Compound; Space group; System; Theory; Remark; Result
chalcopyrite CdGeAs2; I-42d; at 0.5 GPa; MACE-MPA-0 (machine-learned potential); -; volume per atom 26.1 Å3/atom
CrTaNbN3; P3m1; -; PET-OMat-S (machine-learned potential); -; bulk modulus B_0 267 GPa
tetragonal RhPdAs; P4/nmm, tetragonal; +1.6% axial strain in the [100] direction; r2SCAN; -; volume per atom 15.6 Å3/atom
orthorhombic Li2MgBr4; Cmmm, orthorhombic; -; HSE06; -; calculated band-gap energy 5.84 eV
CoNiAl2; P21/m; on the lattice of CoNiSi2; PBEsol; -; density of states within about 0.2 eV of the Fermi energy 0.671 states/eV per atom
orthorhombic NiAgCuAl; Pmmm, orthorhombic; -; r2SCAN; -; formation energy per atom -0.13 eV atom⁻¹
BaFeCoO6; P312; at 1.5 GPa; r2SCAN-L; -; net spin moment 0.56 Bohr magnetons per atom
rhombohedral Sr2AuP; R3m, rhombohedral; using the Ba2AuP cell parameters; LC-ωPBE+SOC; -; "calculated min. direct gap 5.381 eV; G_VRH 5.64 GPa; modulus of elasticity (Hill average) 14.93 GPa; c11 41.77 GPa; c12 11.06 GPa; c13 0.69 GPa"
tetragonal Ta8Pb; I4/mmm, tetragonal; -; PBEsol; -; density of states within about 0.2 eV of the Fermi energy 1.003 states/eV per atom
orthorhombic Lu2Sc6SbAs7; Imm2, orthorhombic; +2% axial strain in the [010] direction; r2SCAN; -; "a 7.885 Å; lattice parameter b 11.38 Å; c 7.882 Å; mass per unit volume 5.944 g cm⁻³; mean nearest-neighbor separation 2.759 Å; minimum first-shell coordination distance d_min of Sb 2.817 Å"
tetragonal V4CrFe3; P4/mmm, tetragonal; -; PBEsol; -; volume per atom 11.5 Å3/atom
orthorhombic MnB4; Immm, orthorhombic; -2.4% (100) biaxial strain; v2-sregTM; -; net spin moment 0.12 Bohr magnetons per atom
hexagonal Xe; P63/mmc, hexagonal; -; r2SCAN+D3(BJ); -; volume per atom 61.2 Å3/atom
tetragonal HfTa2Ge2; P4/mbm, tetragonal; -; optB88-vdW; -; density of states within about 0.2 eV of the Fermi energy 0.267 states/eV per atom
triclinic C6H18N8O6S2; P-1, triclinic; -3.6% biaxial (001) strain at constant perpendicular cell length; r2SCAN+D3(BJ); doubtful; hole eff. mass (directional harmonic avg.) 6.342 m0
tetragonal K2IrBr5; P4/mmm, tetragonal; -; r2SCAN; -; "mass per unit volume 4.168 g cm⁻³; mean nearest-neighbor separation 2.779 Å; a 7.263 Å; c 5.060 Å; average nearest-neighbor distance at the 10-coordinate K site 3.611 Å"
C6Cl2N2S4; P21/c; +2.4% biaxial strain in the (001) plane, other dimensions held; rVV10; -; conduction-band effective mass 1.59 m0
orthorhombic Al4InP2Sb3; Imm2, orthorhombic; -0.75% axial strain in the [001] direction; HSE06; -; "calculated min. direct gap 1.400 eV; E(ε) − E(0) 0.304 meV atom⁻¹; axial stress under uniaxial loading (tensile positive) -0.489 GPa"
chalcopyrite CuAlSe2; I-42d; +1.5% biaxial strain in the (100) plane; PBEsol; -; conduction-band effective mass 0.11 m0
cubic LaFe7O12; Im-3, cubic; -; r2SCAN; doubtful: it includes the strain energy of another functional's geometry; formation energy per atom -1.69 eV atom⁻¹
tetragonal Sn2GePb; I-42d, tetragonal; +1.5% strain along [001], no Poisson relaxation; LDA; -; density of states within about 0.2 eV of the Fermi energy 0.127 states/eV per atom
orthorhombic Nb2Ni; Fmmm, orthorhombic; Fmm2 ordered phase; r2SCAN+rVV10; -; "density of states within about 0.4 eV of the Fermi energy 0.823 states/eV per atom; total energy with respect to the Fmmm-ordered phase 0.000 meV atom⁻¹"
ZnTi2O4; Fd-3m; +1% biaxial strain in the (111) plane; GFN1-xTB (tight binding); -; "density of states within about 0.4 eV of the Fermi energy 1.305 states/eV per atom; E(ε) − E(0) 1.070 meV atom⁻¹; mean in-plane stress σ_∥ (positive = tensile) 1.383 GPa"
orthorhombic Ti4GeN2; Cmcm, orthorhombic; -1.5% axial strain in the [100] direction; PET-OMat-S (machine-learned potential); -; "E(ε) − E(0) 1.395 meV atom⁻¹; axial stress under uniaxial loading (tensile positive) -2.365 GPa"